Crystal, Space group, System, Functional, Nearest-neighbor Bi-As distance (charge state +2) [Å], Displacement of Bi from the lattice site in charge state +2 [Å], Nearest-neighbor Bi-As distance (charge state +1) [Å], Displacement of Bi from the lattice site in charge state +1 [Å], Nearest-neighbor Bi-As distance (charge state 0) [Å], Displacement of Bi from the lattice site in charge state 0 [Å]
Ga7AlAs8, F-43m, "Bi on Ga's site, an ordered alloy, on the 4a site with 4 As neighbours at a mean 2.46 Å", HSE06, 2.66, 0.04, 2.71, 0.03, 2.75, 0.26